[harmonic transition-state theory on optB88-vdW//rev-vdW-DF2] decomposition of surface-bound SiI3CH3 to surface-bound SiI2CH3 and iodine adatom on Mo(110) (remark: the same calculation in rev-vdW-DF2 missed its lab check on barriers; it probably has a faster way to split; no saddle, as the path falls straight to the products; a reactant or product has no intact minimum; further bonds break past the saddle): log10 of the reverse rate constant in s⁻¹ at 300 °C, per site at unit coverages = -7.9